Calculated properties

| Crystal | Symmetry | Theory | Volume [Å³/atom] |
|---|---|---|---|
| GaTaO4 (gallium orthotantalate) | F-43m, #216 | MACE-MPA-0 (machine-learned potential) | 25.7 |
| InZrSc2 | P4/mmm, #123 | r2SCAN+D3(BJ)-ATM | 22.8 |